Calculated properties

1. BaHgSe$_{2}$ in I4/mcm, tetragonal: r2SCAN+rVV10 shear modulus 16 GPa, Young's modulus 41 GPa
2. CrN$_{3}$Sm$_{2}$ in Immm, orthorhombic: DFT-PBE shear modulus 108 GPa, Young's modulus 265 GPa
3. AgMgYb in Pnma, orthorhombic: DFT-r2SCAN shear modulus 19 GPa, Young's modulus 51 GPa
4. ZrV4N5 in R-3m: DFT-PBE shear modulus 146 GPa, Young's modulus 370 GPa